Ga4 La5 Pd1 in P4/mmm
functional: DFT-r2SCAN
real part of the relative permittivity at 633 nm: -6.1
absorptive part ε2 of the complex permittivity for 633 nm light: 21